Computed values

GGA-PBEsol gives Hf5Tc3O (space group P4/mmm, #123) a calculated density of 13.68 g/cm³, an energy relative to competing phases of 16 meV atom⁻¹ and a density of states at the Fermi level of 0.77 per eV per atom. r2SCAN+rVV10 gives NaGeTe2 (space group P2/c) a calculated density of 4.55 g/cm³, an energy relative to competing phases of 17 meV atom⁻¹ and an atomization energy per atom of 3.04 eV/atom. r²SCAN gives BaMg6Si2As2 (space group I4/mmm, #139) a calculated density of 3.16 g/cm³, an energy relative to competing phases of 22 meV atom⁻¹ and an atomization energy per atom of 3.10 eV/atom. r²SCAN predicts that CuAu2Zn3 (space group P-3m1, #164) has a calculated density of 12.29 g/cm³, an energy relative to competing phases of 17 meV atom⁻¹, an atomization energy per atom of 2.68 eV/atom and a density of states at the Fermi level of 0.23 per eV per atom.